Calculated properties

DFT-r2SCAN predicts that the 193Ir Mössbauer spectrum of VCrIr2 (P4/mmm) has an Ir isomer shift relative to Ir metal of 1.22 mm/s. DFT-r2SCAN predicts that the 193Ir Mössbauer spectrum of TiIrZn3 (P21/m) has an Ir isomer shift relative to Ir metal of 1.00 mm/s. DFT-r2SCAN gives the 193Ir Mössbauer parameters of ZnPdIrSc (F-43m, no. 216) an Ir isomer shift relative to Ir metal of 0.35 mm/s and a Mössbauer quadrupole splitting of iridium of 0.00 mm/s. DFT-r2SCAN gives the 193Ir Mössbauer parameters of IrSr2Ge (Amm2, no. 38) an Ir isomer shift relative to Ir metal of 1.11 mm/s. DFT-r2SCAN predicts that the 193Ir Mössbauer parameters of Ir2Rh3Y2B4 (Fmmm, no. 69) has an Ir isomer shift relative to Ir metal of -0.27 mm/s. DFT-r2SCAN gives the 193Ir Mössbauer spectrum of Ni5Ir2Zn (Fmm2) an Ir isomer shift relative to Ir metal of 0.90 mm/s. r2SCAN+rVV10 predicts that the 193Ir Mössbauer parameters of IrBa8F2 (C2/m, no. 12) has an Ir isomer shift relative to Ir metal of 3.22 mm/s. DFT-r2SCAN gives the 193Ir Mössbauer parameters of IrMnTiZr (F-43m, no. 216) an Ir isomer shift relative to Ir metal of 1.96 mm/s and a Mössbauer quadrupole splitting of iridium of 0.00 mm/s. DFT-r2SCAN gives the 193Ir Mössbauer parameters of B2 IrTm an Ir isomer shift relative to Ir metal of 1.20 mm/s and a Mössbauer quadrupole splitting of iridium of 0.00 mm/s. DFT-r2SCAN gives the 193Ir Mössbauer parameters of GaIr2Li4Si (P-4m2, no. 115) an Ir isomer shift relative to Ir metal of 0.88 mm/s. DFT-r2SCAN gives the 193Ir Mössbauer parameters of IrPtMgO6 (P-31c, no. 163) an Ir isomer shift relative to Ir metal of 0.64 mm/s. DFT-r2SCAN predicts that the 193Ir Mössbauer parameters of Ga3Ir2La3 (C2/m, no. 12) has an Ir isomer shift relative to Ir metal of 1.17 mm/s. DFT-r2SCAN predicts that the 193Ir Mössbauer spectrum of Sr2NiIrO6 (P21/c) has an Ir isomer shift relative to Ir metal of 0.72 mm/s. DFT-r2SCAN gives the 193Ir Mössbauer spectrum of W2RhIr2B5 (Imm2) an Ir isomer shift relative to Ir metal of 0.02 mm/s. DFT-r2SCAN gives the 193Ir Mössbauer parameters of Ir2FeGe4 (C2/m, no. 12) an Ir isomer shift relative to Ir metal of 0.01 mm/s. DFT-r2SCAN predicts that the 193Ir Mössbauer parameters of Ga2IrRuSr (I-4m2, no. 119) has an Ir isomer shift relative to Ir metal of -0.13 mm/s. DFT-r2SCAN gives the 193Ir Mössbauer parameters of Ir2TiMg3 (Fd-3m, no. 227) an Ir isomer shift relative to Ir metal of 1.00 mm/s. DFT-r2SCAN gives the 193Ir Mössbauer parameters of IrZnCuO4 (Imma, no. 74) an Ir isomer shift relative to Ir metal of -0.98 mm/s. DFT-r2SCAN predicts that the 193Ir Mössbauer parameters of Al2IrLa (R-3m, no. 166) has an Ir isomer shift relative to Ir metal of 0.79 mm/s. DFT-r2SCAN gives the 193Ir Mössbauer parameters of ZnIr2Rh3 (P4/mmm, no. 123) an Ir isomer shift relative to Ir metal of 0.49 mm/s. DFT-r2SCAN gives the 193Ir Mössbauer parameters of IrV12Ge3 (Pmmm, no. 47) an Ir isomer shift relative to Ir metal of 2.55 mm/s. DFT-r2SCAN predicts that the 193Ir Mössbauer spectrum of Hf2Ta3Ir (P63/mmc) has an Ir isomer shift relative to Ir metal of 1.85 mm/s. DFT-r2SCAN gives the 193Ir Mössbauer parameters of IrRh6Cr2 (C2/m, no. 12) an Ir isomer shift relative to Ir metal of 1.09 mm/s. DFT-r2SCAN gives the 193Ir Mössbauer parameters of IrMn8Mo3 (P3m1, no. 156) an Ir isomer shift relative to Ir metal of 0.38 mm/s.